{"compound": "CCHCH2CCCHCHC adsorbed on Ir(211)", "method": "rev-vdW-DF2", "d_min(C–Ir), adsorbate C to surface Ir [Å]": 1.99, "maximum C-C bond length within the adsorbate [Å]": 1.52}
{"compound": "adsorbed CHCNCH on Al/Ir-terminated IrAl(110)", "method": "rev-vdW-DF2", "d_min(C–Ir), adsorbate C to surface Ir [Å]": 2.09, "d_min(C–Al), adsorbate C to surface Al [Å]": 2.17, "adsorbate C–H bond length [Å]": 1.10, "d_C–C of the adsorbed species [Å]": 1.42, "longest C-N bond length in the adsorbate [Å]": 1.40}